DFT results

We ran DFT-PBEsol on MgY2Ag (P4/mmm) and found that its stiffness matrix element C13 is 40.74 GPa, its stiffness matrix element C33 is 68.44 GPa, its stiffness matrix element C44 is 35.71 GPa, its orientationally averaged unscreened plasma frequency is 3.121 eV, its ħω_p,ab is 3.255 eV and its intraband plasma frequency ω<sub>p</sub> (E ∥ c) is 2.836 eV.
When KAgTe (P4/nmm, #129) is calculated with DFT-PBEsol (remark: without LO-TO splitting), the maximum zone-center phonon frequency (no LO-TO splitting) is 134 cm^-1.
When ScHfIrRh (F-43m) is calculated with MACE-MPA-0 (machine-learned potential), the formation energy from the elements is -1.00 eV atom⁻¹.
Measurements on unstrained SnO2 (cassiterite, P42/mnm) find a density of 6.95 g/cm³ (single crystal). Measurements on unstrained SnO2 (tetragonal, P42/mnm) find a = 4.738, c = 3.187 Å. When rutile SnO<sub>2</sub> (P4<sub>2</sub>/mnm, #136) ((110)-plane biaxial strain: +1.2%) is calculated with DFT (r2SCAN), the a is 4.784 Å, the lattice parameter c is 3.246 Å, the density is 6.737 g cm⁻³, the average distance from each atom to its closest neighbor is 2.072 Å, the minimum distance from O to its nearest neighbors is 2.058 Å and the longest O–neighbour distance in the first coordination sphere is 2.093 Å.
We ran DFT-PBEsol on MoNi<sub>3</sub> (Pmmm, #47) and found that its theoretical energy gap is 0.00 eV.
We ran PET-OMat-S+D3(BJ) (machine-learned potential) on KHg2InSe4 (I222) and found that its volume per atom is 30.2 A^3/atom.
When MgScAuPt (P4mm, #99) is calculated with WC+SOC, the average DOS within approximately ±0.2 eV of the Fermi level is 0.449 states/eV per atom and the average band velocity magnitude at E<sub>F</sub> is 6.588 10⁵ m/s.
When Cd<sub>2</sub>HgMgSe<sub>4</sub> (Pmm2, #25) is calculated with MS-B86bl (remark: doubtful), the hole effective mass (harmonic mean over directions) is 0.233 m0.
When Mg<sub>5</sub>TeSe<sub>4</sub> (Immm, #71) is calculated with MACE-MPA-0 (machine-learned potential), the formation energy from the elements is -1.14 eV atom⁻¹.
We ran LDA (VWN) on Mo<sub>4</sub>InB<sub>2</sub>P (P-6m2, #187) and found that its average DOS within approximately ±0.2 eV of the Fermi level is 0.488 states/eV per atom.
When PF<sub>3</sub> (Ama2, #40) (under an applied pressure of 1.5 GPa) is calculated with r2SCAN+D3(BJ) (remark: doubtful), the a is 7.526 Å, the unit cell dimension b is 7.878 Å, the lattice parameter c is 4.045 Å and the ΔV/V<sub>0</sub> is -13.04 %.
When LiAg<sub>2</sub>Si (Fm-3m, #225) is calculated with rev-vdW-DF2, the average DOS within approximately ±0.2 eV of the Fermi level is 0.242 states/eV per atom and the average band velocity magnitude at E<sub>F</sub> is 10.94 10⁵ m/s.